Within HSE06, RbLuO2 (R-3m, rhombohedral) is found to have a calculated Eg (direct) of 5.16 eV, a calculated band gap with SOC of 4.97 eV and a calculated lowest direct energy gap with spin–orbit effects of 5.11 eV.